- Rh(cyclo[CCH2CH2CHCHCH2CH2CH])(a) → Rh(a) + cyclo[CCH2CH2CHCHCH2CH2CH](a) on the Rh(211) facet precovered by O at 15.0 per nm², in-plane cell area 1.07 nm²: harmonic transition-state theory on rev-vdW-DF2 (remark: this method missed its lab check on clean surfaces' barriers; the surface itself rearranges; the layer rearranges into a higher form than its reference, and a lower one may exist; the search may have missed a lower arrangement of the layer; a lower path may have been missed; only an estimate, as no saddle converged) base-10 logarithm of the per-site reverse rate constant in s⁻¹ at 300 °C and unit coverages 4.0
- w-AlN, P at the Al position (PAl), net magnetization 1 μB (q = +1), 0 μB (q = 0), metastable geometry for q = +1: HSE06 hybrid DFT (remark: one charge is never the lowest (negative U)) ΔQ in the one-dimensional configuration coordinate diagram (+1/0) 2.60 amu^½ Å, maximum atomic displacement between charge states +1 and 0 0.52 Å
- NTa in P-62m, No. 189, Ge diffusion via vacancies, Ta-site species + V_Ta pair, chemical-potential range cut off by elemental precipitation or spontaneous vacancies, stability against other compounds not imposed: RPBE on r2SCAN geometries (remark: the same calculation in r2SCAN missed its lab check; may not be converged with the cell's size; a structure wasn't relaxed in its final electronic state; diffusion in real samples may be far faster) activation energy of diffusion with equilibrium vacancies, Ta-rich 6.16 eV, activation energy of diffusion with equilibrium vacancies, N-rich 4.20 eV
- bare zinc-blende ZnS(110), etch step SF6(g) → F and SF5, at the surface (SF6 breaking its S-F bond), surface area of 1.22 nm² per cell: HSE06-D3(BJ)//r2SCAN+rVV10 (remark: not checked against measurements; its electronic state is in doubt; other bonds change too) reaction energy from the separated reactants to the product 2.32 eV
- β-Si3N4(0001) with surface densities of 6.0 NH2/nm² and 6.0 NH/nm², etch step (*N)HfF3 + HCl(g) → *NH + HfClF3(g) (HCl breaking the last Hf-N back bond; once the site has reacted with 2 HF; Hf in place of the reacting Si atom; the site also has a dative bond to *NH2), surface area of 1.50 nm² per cell: r2SCAN+rVV10 (remark: a proton is already shared or passed in the adsorbed state) zero-point correction to the adsorption energy before reaction 0.19 eV
- clean NiSi(010) (Pnma setting, b the shortest axis), Si atom (bonded to 2 H and 2 N, and to 2 Ni of the surface) of intact adsorbed SiH2(NEt2)2, adsorbate coverage of 0.44 per nm²: r2SCAN ΔSCF on r2SCAN+rVV10 geometries (remark: not checked against measurements; the thin slab distorts; the surface is metastable, as it has a lower form) core-level Si 2p3/2 binding-energy shift (relative to Si bonded to 2 H and 2 N in gaseous SiH2(NEt2)2, after adding the adsorbate-free surface's work function) -0.33 eV, initial-state part of the Si 2p3/2 shift (relative to Si bonded to 2 H and 2 N in gaseous SiH2(NEt2)2, after adding the adsorbate-free surface's work function) 2.36 eV, final-state (screening) part of the Si 2p3/2 shift (relative to Si bonded to 2 H and 2 N in gaseous SiH2(NEt2)2, after adding the adsorbate-free surface's work function) -2.69 eV
- first transition state for cleavage of the In–P bond in the InP cluster model In(OH)2(H2O)-PH2 by OH⁻ in aqueous solution, 1 further explicit water, etchant at 1 mol/L, hydrolysis; at this point: In-P breaks: B3LYP-D4/C-PCM d(In–P) for the bond to the leaving group 3.496 Å, imaginary frequency (absolute value) 96 cm-1
- D1a Ni4W: RPBE (remark: not checked against measurements) squared Drude plasma frequency (ħω_p)² along a 7.63 eV², (ħω_p,c)² 13.8 eV²
- amorphous In-Ga-O with In:Ga = 1:5, Ga atom (bonded to 4 O; 3.31 Å from the defect) at interstitial H (charge +1; as a hydroxyl; nearest metals Ga at 2.4 Å, Ga at 2.5 Å, In at 2.5 Å, Ga at 2.7 Å and Ga at 3.3 Å): r2SCAN meta-GGA (remark: such values missed their lab check; a learned potential made the glass) ⁷¹Ga quadrupolar coupling constant C_Q 16.4 MHz, quadrupolar asymmetry parameter η_Q 0.35
- CCHCHO* + O* -> CCHCO* + OH* on Pt (111): optB88-vdW//rev-vdW-DF2 (remark: not checked against measurements) reaction energy E_rxn, non-interacting separate adsorbates -0.29 eV
- aqueous peracetic acid with HF oxidizing the Ge-Ge bond of the germanium model cluster GeH2(OH)-GeH3, nonconcerted oxidation, 3 additional explicit H₂O, 1 M preformed etchant complex: ωB97M-V/SMD//B3LYP-D4 (remark: this method missed its lab check) electronic energy of the reactant complex relative to the isolated reactants -40.8 kJ/mol, electronic energy of the first transition structure (Ge–O formation accompanied by 2 H transfers) measured from the reactants at infinite separation -4.3 kJ/mol, electronic energy ΔE of the addition intermediate referenced to the free reactants -28.3 kJ/mol, ΔE_elec of the product complex vs. separated reactants -427.3 kJ/mol
- pristine tantalum (110) substrate, surface Ta atom (bonded to H and 10 Ta; level with the adsorbate-free surface's top heavy atom) beside reacted AlMe2Cl (split into C2H5Al (on Ta), H (on Ta) and Cl (on Ta)), adsorbate coverage of 0.81 per nm²: r2SCAN on r2SCAN+rVV10 geometries (remark: other products may be lower) net Bader charge of the tantalum atom in the ground state 0.14 e, net Bader charge of the core-ionized tantalum atom, core-hole charge included -0.58 e
- amorphous In-Ga-O with In:Ga = 1:1, O atom (bonded to 1 In and 2 Ga; 3.46 Å from the defect) at an O vacancy with one H 2.5 Å away (charge -1; as H on metal; the missing O was bonded to 3 In; the metals nearest to the vacant site are In at 1.6 Å, In at 1.9 Å, In at 2.2 Å, Ga at 3.2 Å and In at 3.5 Å): r2SCAN meta-GGA (remark: not checked against measurements; a learned potential made the glass; metals trap two of the electrons, and in HSE06 such forms are almost never as stable as charge +1; without the cell's charged background, about 0.2 eV higher per unit of positive charge; with the core hole its sign may differ) O 1s binding energy shift without final-state effects, relative to the O average in the defect-free film 0.44 eV, defect-induced initial-state shift in the O 1s binding energy of the same atom -0.01 eV
- reaction Co(iPr-dad)* → Co(CH3CH(CH3)NCHCNCH(CH3)CH3)* + H* on Co/Si-terminated CoSi2(110), iPr-dad: 1,4-diisopropyl-1,4-diazabutadiene: RPBE//rev-vdW-DF2 (remark: the barrier may be too low, as DFT didn't follow the whole path; the barrier may be far too high, as the path may not begin at the reactant's lowest pose) activation barrier relative to the adsorbed reactant 0.67 eV
- HfO4Zr in Pc, No. 7, S at the O position (SO), O position, neighbour shell 2 Hf + 1 Zr averaging 2.11 Å, spin moment 1 μB at q = +1, 0 μB at q = 0: r2SCAN meta-GGA (remark: one charge is never the lowest (negative U); the host also self-traps holes; such energies were too low in their lab check) vertical emission energy for radiative hole capture at charge state 0 0.09 eV, vertical valence-band-to-defect transition energy, initial charge +1 1.78 eV
- bixbyite In2O3, Al-Mg pair (AlIn–MgIn), charge 0, spin 1/2, on the In site with 6 O at a mean 2.18 Å and the In site with 6 O at a mean 2.19 Å, about C1 symmetry, nucleus: Mg with 5 O at 2.01 to 2.28 Å, part of the defect, 2.6 Å from the atom with the most spin: PBEsol on HSE06 geometries (remark: a lower, rearranged state exists) magnesium-25 quadrupole coupling constant eQV_zz/h -7.77 MHz, Voronoi atomic spin population ρ -0.001 electrons
- a-InGaZnO (In:Ga:Zn = 5:1:6), Ga atom (bonded to 4 O at 1.82 to 1.89 Å), defect-free, melt-quenched sample 7: r2SCAN with semicore states (remark: such values missed their lab check; a learned potential made the glass; the sign means little, as η is near 1) ⁷¹Ga quadrupolar coupling constant C_Q -15.3 MHz
- amorphous In-Ga-Zn oxide (In:Ga:Zn = 3:2:1), H atom (of a hydroxyl; nearest O at 0.983 and 1.81 Å; its O has Ga at 2.04 Å (which has 5 O), In at 2.19 Å (6 O), In at 2.27 Å (4 O)) at interstitial H (charge -1; as a hydroxyl; nearest metals Ga at 2.5 Å, Ga at 2.6 Å, Ga at 2.6 Å, In at 2.8 Å and In at 2.8 Å): r2SCAN meta-GGA (remark: such values missed their lab check, which had only other elements; a learned potential made the glass; it may ionize in a larger cell; metals trap two of the electrons, and in HSE06 such forms are almost never as stable as charge +1; includes a lasting rearrangement of the glass) ²H QCC (C_Q) 0.235 MHz, quadrupolar asymmetry parameter η_Q 0.04
- 4H-CSi in P63mc, No. 186, Ge-Ti pair (GeSi–TiSi), at the h site of Si and the k site of Si, spin moment 0 μB in charge state 0 and 1 μB in charge state -1: HSE06 + one-dimensional multiphonon theory (remark: the pair isn't bound at some charges; such values missed their lab check badly, and real capture can be far faster) σ_n (direct multiphonon, 300 K, q = 0) 2.3e-17 cm², σ_n (direct multiphonon, 150 K, q = 0) 3.3e-17 cm², σ_n (direct multiphonon, 450 K, q = 0) 1.9e-17 cm², electron capture coefficient C_n at 300 K by direct multiphonon capture, initial charge state 0 4.6e-10 cm³/s, local Arrhenius activation energy of the electron-capture cross-section σ_n at about 300 K, trap charge 0 before capture -0.01 eV
- a-InGaZnO (In:Ga:Zn = 2:1:2), O atom (of a hydroxyl; neighbours Zn at 2.06 Å (which has 4 O), In at 2.17 Å (6 O), In at 2.36 Å (4 O); H at 0.993 Å; 0.99 Å from the defect) at interstitial H (charge -1; as a hydroxyl; nearest metals In at 2.6 Å, Zn at 2.6 Å, Zn at 2.6 Å, In at 2.7 Å and In at 2.8 Å): r2SCAN ΔSCF (remark: a learned potential made the glass; it may ionize in a larger cell; metals trap two of the electrons, and in HSE06 such forms are almost never as stable as charge +1; without the cell's charged background, about 0.2 eV higher per unit of positive charge) core-electron binding energy shift ΔCEBE of O 1s from the O mean in the defect-free film 0.86 eV
- the reactant complex of the gas-phase protolysis Al(CH3)3 + CH3CH2OH → Al(CH3CH2O)(CH3)2 + CH4, singlet: ωB97M-V//ωB97X-D3(BJ) (remark: not checked against measurements) enthalpy change from the free reactants at 298 K -83.2 kJ/mol
- hexagonal GaN, Al-Be pair (Al_Ga–Be_i), charge +2, atom: Be with 3 N at 1.67 to 1.68 Å, 1 Al at 2.24 Å and 5 Ga at 2.26 to 2.59 Å, part of the defect: PBEsol ΔSCF on r2SCAN geometries (remark: such values missed their lab check, which had only other elements) Be 1s core-level binding energy shift relative to substitutional Be on the Ga site in charge state -1 2.61 eV
- a free-standing (010) film of 6 cation layers cut from polar orthorhombic (Pca21) ZrO2, polar axis c, 2×1 cell, bare, doped with 1 Si for Zr per 54 Å² cell, dopants in the second cation layer: LDA on r2SCAN+rVV10 geometries (remark: the same calculation in r2SCAN+rVV10 missed its lab check) silicon segregation energy ΔE_seg (zero at the film center, negative = more stable) -0.171 eV per Si
- polar orthorhombic (Pca21) HfO2 with Gd on 12.5% of the cation sites and F on 6.25% of the anion sites, stress-free, one quasi-random Hf28Gd4O60F4 cell, uniform polarization reversal with the polar and spacer layers swapping roles: r2SCAN meta-GGA (remark: the same calculation in r2SCAN+rVV10 missed its lab check; another path to the same state is lower; real films switch at far lower fields) ideal coercive field from the steepest point of the switching energy profile, forward 16.3 MV/cm, intrinsic coercive field from the maximum slope of the switching path, backward 11.1 MV/cm